Calculations on Pt9 Sc5 Si7 in P$\bar{6}$, no. 174 (r2SCAN-optimized geometry) with GGA-PBEsol yield a ballistic conductance per area (across the (0001) plane) of 0.140 ×10¹⁵ S/m², a ballistic conductance per area (across the (10-10) plane) of 0.0852 ×10¹⁵ S/m², a ballistic conductance per area (across the (11-20) plane) of 0.0860 ×10¹⁵ S/m² and a ballistic conductance per area (across the (10-11) plane) of 0.133 ×10¹⁵ S/m². Calculations on Lu5 Tl3 in P6$_3$/mcm, no. 193 (r2SCAN-optimized geometry) with HSE06 hybrid DFT yield a ballistic conductance per area (across the (0001) plane) of 0.233 ×10¹⁵ S/m², a ballistic conductance per area (across the (10-10) plane) of 0.236 ×10¹⁵ S/m², a ballistic conductance per area (across the (11-20) plane) of 0.240 ×10¹⁵ S/m² and a ballistic conductance per area (across the (10-11) plane) of 0.248 ×10¹⁵ S/m².